DFT results

Q: What does PBEsol+DMFT give for a cobalt substitutional on silicon (CoSi) in Ir2Si in Pnma, #62 (1-in-8 replacement)?
A: The largest screened d-shell local moment in the paramagnetic phase is 1.062 μ_B and the maximum instantaneous local moment of a d shell is 1.704 μ_B.

Q: What does DFT-r2SCAN give for the neutral nitrogen self-interstitial (N_i) in ordered In0.125Ga0.75Al0.125N in F-43m, #216 (pure-element reservoirs, 32-atom supercell)?
A: The ΔE_f is 4.1 eV.

Q: What does DFT (LDA) give for Sc3Sb2S in P-3m1, #164?
A: The density of states within about 0.4 eV of the Fermi energy is 0.386 states/eV per atom.

Q: What does DFT-PBEsol give for a neutral vacant magnesium site (VMg) (next to 1 Ca, 10 Mg and 1 Zr) in CaMg14Zr in P-6m2, #187 (pure-element reservoirs, 32-atom supercell) (remark: doubtful)?
A: The ΔE_f is 0.6 eV.

Task: estimate the r²SCAN+rVV10 result for V7Cr in I4/mmm, #139.
Answer: density of states within about 0.2 eV of the Fermi energy 1.531 states/eV per atom

Q: What does DFT-r2SCAN give for Cr2WMoN4 in P-6m2 (remark: without LO-TO splitting)?
A: The ω_max(Γ) is 627 1/cm.

Q: What does DFT-r2SCAN give for the (11-20) facet of IrRh2Pt in R-3m, #166 (thickness t = 12.2 Å)?
A: The surface energy per unit area is 2.6 J/m^2.

Q: What does DFT-PBEsol give for a neutral Sr vacancy (site 2 of 3) in Sr7Au3 in P63mc (40-atom cell, Sr-rich)?
A: The ΔE_f is 1.7 eV.

Task: estimate the PET-OMAD-S (machine-learned potential) result for a tin substitutional on arsenic (SnAs) (next to 2 Bi and 4 Sb) in BiSbAs2 in Pm, #6 (1-in-16 replacement).
Answer: substitution energy E_sub 0.1 eV

Task: estimate the r²SCAN+SOC result for Ti4TaRu5 in P4/mmm, #123 (remark: doubtful: it includes the strain energy of another functional's geometry).
Answer: E_form -0.8 eV/atom

Task: estimate the rev-vdW-DF2 result for a scandium substitutional on titanium (ScTi) in ordered Zr0.5Ti0.5Te2 in P2/m, #10 (1-in-4 replacement).
Answer: substitution energy E_sub -1.0 eV

Task: estimate the DFT-HSE06 result for the (010) facet of PbSnSTe in Cm, #8 (thickness t = 6.4 Å).
Answer: calculated direct band gap 1.028 eV

Q: What does DFT-PBEsol give for TaMoSiC3 in Cm, #8?
A: The density of states within about 0.4 eV of the Fermi energy is 0.479 states/eV per atom, the Hill-averaged shear modulus G_H is 70.96 GPa, the isotropic Young's modulus in the Voigt–Reuss–Hill (VRH) scheme is 192.5 GPa, the Voigt-Reuss-Hill Poisson ratio ν_VRH is 0.356, the aggregate compressional wave velocity V_P is 6.419 km/s and the v_t (polycrystal) is 3.032 km/s.

Task: estimate the DFT-r2SCAN result for RhAg3Zn4 in P4/mmm, #123.
Answer: lattice constant a 3.066 angstrom and lattice parameter c 12.70 angstrom

Task: estimate the DFT-PBEsol result for the (11-20) facet of KIrF6 in R-3m, #166 (thickness t = 15.2 Å).
Answer: max. atomic spin moment m_s 1.006 μ_B

Q: What does DFT-HSE06 give for a tantalum substitutional on copper (TaCu) in Cu2ZnSnS4 in I-42m, #121 (1-in-8 replacement)?
A: The calculated widest band gap in the vicinity of the Fermi level is 0.434 eV and the calculated gap between the highest occupied and lowest unoccupied levels is 0.000 eV.